Crystal; Case; Functional; Remark; min. d(C–Ru), adsorbate C to surface Ru [Å]
CF2 adsorbate on the clean (10-10) surface of ruthenium; coverage 1.09 per nm², intact; rev-vdW-DF2; at best metastable, as a reacted form is lower in r2SCAN+rVV10; 2.07